[DFT (r2SCAN)] Ca3Au4 in No. 148: bulk modulus = 58 GPa
[DFT (r2SCAN)] Sc6GeTe5 in No. 189: bulk modulus = 67 GPa
[DFT (r2SCAN)] GdAG in No. 230: bulk modulus = 185 GPa
[DFT (r2SCAN)] Zn3Mo2O9 in No. 11: bulk modulus = 51 GPa
[r²SCAN+rVV10] CaZn2Sb2 in No. 164: bulk modulus = 53 GPa
[DFT (r2SCAN)] Al6Ge5 in No. 167: bulk modulus = 74 GPa
[r²SCAN+rVV10] SnSbTe3 in P21/m: bulk modulus = 34 GPa
[DFT (r2SCAN)] tetragonal dichromium boride: bulk modulus = 314 GPa
[r²SCAN+rVV10] terbium(III) telluride in No. 70: bulk modulus = 36 GPa
[r²SCAN+rVV10] Hf5Sn4 in No. 193: bulk modulus = 122 GPa
[r²SCAN+rVV10] lithium strontium orthosilicate in No. 152: bulk modulus = 100 GPa
[r²SCAN+rVV10] SrAuGa in No. 44: bulk modulus = 57 GPa